We ran HSE06 on the (100) face of FeNi4Pd [C2/m] (d_slab = 11.3 Å) and found that its work function is 4.3 eV.